Calculated properties

According to PBEsol on HSE06 geometries, an O vacancy (charge 0; 2.7 Å into the amorphous Al2O3 from the interface at the Ga face (0001) of Al0.25Ga0.75N; nearest its centre are Al at 1.5 Å, Al at 1.7 Å and Al at 1.9 Å) in a stack of Al2O3/Al0.25Ga0.75N(0001) (remark: atoms' shifts narrowly missed their lab check; one small model of the interface; the glass has partly ordered; atoms move off their sites) has an initial-state Al 2p binding-energy shift caused by the defect (one atom 1.5 Å from the defect's centre) of -0.13 eV, an initial-state Al 2p binding-energy shift caused by the defect (one atom 1.7 Å from the defect's centre) of -1.17 eV, an initial-state Al 2p binding-energy shift caused by the defect (one atom 1.9 Å from the defect's centre) of 0.35 eV, an initial-state O 1s binding-energy shift caused by the defect (one atom 1.9 Å from the defect's centre) of 0.87 eV, an initial-state O 1s binding-energy shift caused by the defect (one atom 2.2 Å from the defect's centre) of 0.65 eV and an initial-state O 1s binding-energy shift caused by the defect (one atom 2.3 Å from the defect's centre) of 0.44 eV.
According to PBEsol on r2SCAN geometries, interstitial Cl (2.2 Å into the amorphous Al2O3 from the electrode's outer plane; nearest its centre are Cl at 0.0 Å, Al at 2.2 Å and Mo at 2.5 Å) in a stack of amorphous Al2O3 sandwiched between Mo(110) electrodes with 6.2 additional O atoms/nm² (remark: atoms' shifts narrowly missed their lab check; one small model of the interface; the stack has a lower, rebuilt form; includes a wider rearrangement of the stack) has an initial-state Al 2p binding-energy shift caused by the defect (one atom 2.2 Å from the defect's centre) of -0.12 eV, an initial-state Mo 3d binding-energy shift caused by the defect (one atom 2.5 Å from the defect's centre) of -0.37 eV, an initial-state Al 2p binding-energy shift caused by the defect (one atom 2.5 Å from the defect's centre) of -0.19 eV, an initial-state O 1s binding-energy shift caused by the defect (one atom 2.7 Å from the defect's centre, the lower in value of 2 sorts there) of -1.02 eV, an initial-state O 1s binding-energy shift caused by the defect (one atom 2.7 Å from the defect's centre, the higher in value of 2 sorts there) of -0.55 eV and an initial-state O 1s binding-energy shift caused by the defect (one atom 2.8 Å from the defect's centre, the lower in value of 2 sorts there) of -0.11 eV.